DFT results

formula	space group	system	method	remark	result
Ba2OsHO6	Cm	-	HSEsol	not the ground state; doubtful	computed width of the largest electronic gap close to E_F 1.308 eV
Sr2NH	R-3m	(11-20) slab, slab thickness = 13.2 Å	DFT (r2SCAN)	-	surface energy per unit area 0.98 J m⁻²
BaNiGe	Cmce	(001) slab, slab thickness = 3.9 Å	r2SCAN+rVV10	-	computed E_g^dir 0.547 eV
ZrSn3S8	P-3m1	-	r2SCAN+D3(BJ)	-	cell parameter a 3.661 angstrom; lattice parameter c 23.64 angstrom
SiSn	P-3m1	-	hybrid DFT (HSE06)	-	computed energy band gap 0.90 eV
Sc4Ru3Si	-	film, in (110) orientation,, about 9 Å thick, orientation given in the ordered crystal's axes, with osmium in place of the outermost ruthenium	hybrid DFT (HSE06)	-	electronic DOS in a window of about ±0.2 eV centered on the Fermi energy 0.565 states/eV per atom
HfCrP	P-62m	-	DFT (PBEsol)	-	bulk modulus K 216 GPa
Fr2Se	Fm-3m	(110) slab, slab thickness = 11.9 Å	hybrid DFT (HSE06)	-	conduction band minimum below the vacuum level 1.54 eV